First-principles data

B2GP-PLYP-D3(BJ)//ωB97X-D3(BJ) run on gaseous SiMe2(CF3), name: dimethyl(trifluoromethyl)silicon finished: adiabatic electron affinity = 1.65 eV
CCSD(T)//ωB97X-D3(BJ) run on gaseous WBr2, name: tungsten dibromide (remark: not checked against measurements; a ground state's spin is unsure) finished: adiabatic electron affinity = 2.09 eV, anion vertical detachment energy = 2.24 eV